We ran HSE06 on CdSeTeZn in I212121, orthorhombic (at 4 GPa) (remark: without LO-TO splitting) and found that its highest Γ-point phonon frequency is 222 1/cm.

We ran GW (G0W0 from r2SCAN) on Cd3SeTe3Zn in Pmm2, orthorhombic and found that its computed minimum vertical band gap is 1.541 eV.